At the r2SCAN+rVV10 level, Zr(NMe2)4 adsorbed on hydroxylated monoclinic ZrO2(-111), with 4.5 bridging OH per nm² (molecularly adsorbed at 0.75 per nm²) (remark: not checked against measurements; a bond of the surface opens) shows an adsorption energy (negative if bound) of -3.07 eV.
According to ωB97M-V//r2SCAN+rVV10, dicobalt hexacarbonyl tert-butylacetylene adsorbed on α-cristobalite SiO2(101) with 4.9 single silanols per nm² (molecularly adsorbed at 0.61 per nm²) (remark: the same calculation in r2SCAN+rVV10 missed its lab check) has an adsorption energy (negative if bound) of -0.88 eV.
At the rev-vdW-DF2//r2SCAN+rVV10 level, adsorbed NH2 on a hydroxylated monoclinic HfO2(-111) slab with 2.3 terminal OH, 2.3 bridging OH and 2.3 H2O per square nanometre (molecularly adsorbed at 0.76 per nm²) (remark: not checked against measurements) shows an adsorption energy (negative if bound) of -1.06 eV.
According to vdW-DF2, Sn(NMe2)4 adsorbed on Ru(0001), with a full layer of H in fcc hollows (molecularly adsorbed at 0.99 per nm²) (remark: not checked against measurements; at best metastable, as a reacted form is lower in r2SCAN+rVV10) has an adsorption energy (negative if bound) of -0.80 eV.
At the rev-vdW-DF2 level, Pt(MeCp)(CH3)3 adsorbed on Si-terminated PtSi(011) (axes b < a < c) (remark: this method missed its lab check) shows an adsorption energy (negative if bound) of -1.02 eV and a formation energy (against Pt(s), CH4(g) and H2(g)) of 8.77 eV.
According to RPA+rSE@PBEsol//r2SCAN+rVV10, AlCl3 at the mono-H-terminated Si(111) surface, one H per topmost Si (molecularly adsorbed at 0.87 per nm²) (remark: not checked against measurements; counts from the monomer, though the vapour can be largely dimers) has an adsorption energy (negative if bound) of -0.62 eV.
According to r2SCAN+rVV10//rev-vdW-DF2, SiH2Br2* on Mo(110) (remark: the same calculation in rev-vdW-DF2 missed its lab check; some starts fell apart, so it may be short-lived) has an adsorption energy (negative if bound) of -3.03 eV and a formation energy (against HBr(g), SiH4(g) and H2(g)) of -4.63 eV.
At the rev-vdW-DF2 level, IrF3* on Ir(111) (remark: this method missed its lab check) shows an adsorption energy (negative if bound) of -4.26 eV and a formation energy (against Ir(s), HF(g) and H2(g)) of 1.29 eV.
At the r2SCAN+rVV10 level, TiI4 on bare alpha-Al2O3(0001) (molecularly adsorbed at 0.73 per nm²) (remark: not checked against measurements; partly dissociated, with a bond stretched by over 18%; at best metastable, as a reacted form is lower in r2SCAN+rVV10) shows an adsorption energy (negative if bound) of -3.10 eV.
At the HSE06-D3//r2SCAN+rVV10 level, ZnEt2 adsorbed on a free monolayer of MoS2 (coverage 0.72 per nm², intact) (remark: not checked against measurements) shows an adsorption energy (negative if bound) of -0.74 eV.
At the rev-vdW-DF2 level, Cl-precovered (10.3 atoms/nm²), Si-terminated C54-TiSi2(111) with adsorbed SiH4 (cell cross-section 1.36 nm^2) (remark: this method missed its lab check on clean surfaces; the surface itself rearranges; the layer rearranges into a lower form than its reference; the layer has a lower arrangement that the search missed; may include a further rebuilding of the surface) shows an adsorption energy (negative if bound) of -0.20 eV.
At the r2SCAN+rVV10//rev-vdW-DF2 level, CuCl adsorbed on the Al-terminated (001) face of θ-CuAl2 after preadsorption of 3.4 CH3CH(CH2)CH3 species per nm² (cell cross-section 1.46 nm^2) (remark: the same calculation in rev-vdW-DF2 missed its lab check on clean surfaces; the surface itself rearranges) shows an adsorption energy (negative if bound) of -3.65 eV.
At the RPBE//rev-vdW-DF2 level, SiH3Cl on Si-terminated tetragonal MoSi2(112) with 12.1 preadsorbed O atoms per nm² (cell cross-section 1.24 nm^2) (remark: the same calculation in rev-vdW-DF2 missed its lab check on clean surfaces; the surface itself rearranges; the layer has a lower arrangement that the search missed; may include a further rebuilding of the surface) shows an adsorption energy (negative if bound) of 0.08 eV.
According to r2SCAN+rVV10, RuO4 adsorbed on the (0001) face of β-Si3N4 carrying 6.0 × 10¹⁴ cm⁻² NH2 and 6.0 × 10¹⁴ cm⁻² NH (molecularly adsorbed at 0.67 per nm²) (remark: not checked against measurements; the gap nearly closes, so it's sensitive to the cell and method) has an adsorption energy (negative if bound) of -0.65 eV.
According to RPBE-D3//r2SCAN+rVV10, TiCl4 adsorbed on GaN(10-10), with one F on each top Ga and one H on each top N (coverage 1.01 per nm², intact) (remark: not checked against measurements; at best metastable, as a reacted form is lower in r2SCAN+rVV10) has an adsorption energy (negative if bound) of -0.76 eV.
According to RPA+rSE@PBEsol//r2SCAN+rVV10, aniline adsorbed on bare anatase TiO2(101) (coverage 0.86 per nm², intact) (remark: this method missed its lab check) has an adsorption energy (negative if bound) of -1.63 eV.
At the optB88-vdW//rev-vdW-DF2 level, O2/Rh(111) with 1.9 acac nm⁻² preadsorbed (1.57 nm² cell, acac: acetylacetonate) (remark: the same calculation in rev-vdW-DF2 missed its lab check on clean surfaces) shows an adsorption energy (negative if bound) of -1.87 eV.
According to RPBE, H atom adsorbed on the clean Ti(0001) surface (surface coverage 0.84 /nm²) (remark: the same calculation in r2SCAN+rVV10 missed its lab check; the slab's magnetism is unchecked) has an adsorption energy (negative if bound) of -3.27 eV and an adsorption energy (against half a free H2 molecule) of -0.98 eV.
At the r2SCAN+rVV10//rev-vdW-DF2 level, SiBrI3 adsorbed on the Si-terminated TiSi(210) surface (b < c < a) (remark: the same calculation in rev-vdW-DF2 missed its lab check; an adsorbate has partly split; some starts fell apart, so it may be short-lived) shows an adsorption energy (negative if bound) of -2.20 eV and a formation energy (against HBr(g), SiH4(g), HI(g) and H2(g)) of -5.04 eV.
According to r2SCAN+rVV10, Ga2Cl6/Cu(111), clean surface (molecularly adsorbed at 1.14 per nm²) (remark: this method missed its lab check; partly dissociated, with a bond stretched by over 18%; at best metastable, as a reacted form is lower in r2SCAN+rVV10) has an adsorption energy (negative if bound) of -2.62 eV.
At the optB88-vdW//rev-vdW-DF2 level, CF2O* on Co(0001) (remark: the same calculation in rev-vdW-DF2 missed its lab check) shows an adsorption energy (negative if bound) of -0.56 eV and a formation energy (against H2O(g), CH4(g), HF(g) and H2(g)) of 2.12 eV.
According to vdW-DF2, ethanethiol adsorbed on clean Pt(111) (molecularly adsorbed at 0.94 per nm²) (remark: the same calculation in r2SCAN+rVV10 missed its lab check) has an adsorption energy (negative if bound) of -1.07 eV.
At the rev-vdW-DF2//r2SCAN+rVV10 level, AsH3 adsorbed on Si0.5Ge0.5(100)-(2×1), with one Cl on each dimer atom (coverage 0.82 per nm², intact) (remark: not checked against measurements; one random arrangement of the alloy) shows an adsorption energy (negative if bound) of -0.14 eV.
At the vdW-DF2 level, the acetic acid/Pd(111) adsorption system with a clean substrate surface (molecularly adsorbed at 0.95 per nm²) (remark: the same calculation in r2SCAN+rVV10 missed its lab check) shows an adsorption energy (negative if bound) of -0.51 eV.
At the ωB97M-V//r2SCAN+rVV10 level, CoCp2 adsorbed on a free monolayer of h-BN (coverage 0.74 per nm², intact) (remark: not checked against measurements) shows an adsorption energy (negative if bound) of -0.53 eV.
At the r2SCAN+rVV10 level, HI on bare CoSi2(111) terminated by a Si-Co-Si trilayer (molecularly adsorbed at 0.91 per nm²) (remark: not checked against measurements; at best metastable, as a reacted form is lower in r2SCAN+rVV10) shows an adsorption energy (negative if bound) of -0.45 eV.
According to vdW-DF2, BF3 adsorbed on TiN(111), with a full layer of NH in the places of the next N (coverage 1.08 per nm², intact) (remark: not checked against measurements; an idealized termination) has an adsorption energy (negative if bound) of -0.33 eV.
According to ωB97M-V//r2SCAN+rVV10, OH on a fluorinated rutile SnO2(110) slab with 4.7 terminal and 4.7 bridging F per square nanometre (molecularly adsorbed at 0.78 per nm²) (remark: not checked against measurements; depends on the slab's thickness) has an adsorption energy (negative if bound) of -0.49 eV.
At the HSE06-D3//r2SCAN+rVV10 level, Hf(NEtMe)4 adsorbed on amorphous InGaZnO4 with 6.9 OH per nm² (coverage 0.43 per nm², intact) (remark: not checked against measurements; one small patch, and a learned potential made the glass; the surface is metastable, as it has a lower form; at best metastable, as a reacted form is lower in r2SCAN+rVV10) shows an adsorption energy (negative if bound) of -2.51 eV.
According to HSE06-D3//r2SCAN+rVV10, Si(OEt)4 adsorbed on 4H-SiC(0001), with one H on each top Si atom (coverage 0.64 per nm², intact) (remark: not checked against measurements) has an adsorption energy (negative if bound) of -0.73 eV.
At the HSE06-D3//r2SCAN+rVV10 level, AlMe2Cl adsorbed on amorphous Ta2O5 with 4.7 OH per nm² (molecularly adsorbed at 0.79 per nm²) (remark: not checked against measurements; one small patch, and a learned potential made the glass; counts from the monomer, though the vapour can be largely dimers; the surface is metastable, as it has a lower form) shows an adsorption energy (negative if bound) of -2.30 eV.
At the rev-vdW-DF2 level, adsorbed SiF2 on Ni–Si-terminated NiSi(010) (lattice constants ordered b < a < c) (remark: this method missed its lab check; some starts fell apart, so it may be short-lived) shows an adsorption energy (negative if bound) of -2.17 eV and a formation energy (against HF(g), SiH4(g) and H2(g)) of -3.26 eV.